Task: estimate the HSE06 hybrid DFT result for NiPd2Fe (P2/m).
Answer: net spin moment 1.21 μB per atom

Task: estimate the DFT (PBEsol) result for RuSmGe (P4/nmm) (lattice parameters set to SmFeGe values).
Answer: net spin moment 2.02 μB per atom

Task: estimate the BEEF-vdW result for Mn6S4SeTe (Cm) (remark: not the ground state).
Answer: net spin moment 2.48 μB per atom

Task: estimate the rVV10 result for NpO2F2 (R-3m) (under uniaxial strain of +3% in the [11-20] direction).
Answer: net spin moment 0.20 μB per atom